Simulation summary

When CuAuLi4Sb2 [No. 160] (+1% biaxial strain in the (0001) plane) is calculated with PBE0, the calculated smallest direct gap is 1.133 eV.
When an atomically thin sheet of MoS2 (+2.4% biaxial strain in its plane) is calculated with DFT (PBEsol), the calculated band gap is 1.30 eV.
When Mg4SSeTe2 [No. 8] is calculated with PBEsol+D3(BJ), the calculated band gap is 1.79 eV.
We ran DFT (r2SCAN) on Al3Te4 [No. 227] and found that its density of states within about 0.4 eV of the Fermi level is 0.261 states/eV per atom.
We ran hybrid DFT (HSE06) on calcite-type CoCO3 (-1.5% uniaxial strain along [0001]) and found that its net moment is 0.00 μB per atom.
When an atomically thin sheet of SnHfS2Se2 (+1.5% uniaxial strain along a shortest lattice vector, other dimensions held) is calculated with DFT (PBEsol), the energy relative to the unstrained cell is 1.826 meV/atom and the uniaxial stress, positive in tension is 1.036 N/m.
We ran PET-OMat-S (machine-learned potential) on Ti4N4SO [No. 8] (+1.12% shear strain between [001] and [010]) and found that its energy relative to the unstrained cell is 0.119 meV/atom and its shear stress is 0.207 GPa.
We ran DFT (PBE) on Mo3TiN4 [No. 10] and found that its volume is 10.0 Å³ per atom.